Simulation summary

Compound; System; Method; Q_B(Pb) [e]; Site-projected moment of Pb (Hirshfeld scheme) [μ_B]; Total magnetic moment [μ_B]; Closest Pb–Se distance [Å]; Closest Pb–Pt distance [Å]
Pb/1T-PtSe2 monolayer with one upper-face Se monovacancy (one Pb atom, no substrate); initial adsorption site, atom arriving from below; r2SCAN+rVV10; 0.86; 0.00; 0.0; 2.76; 2.88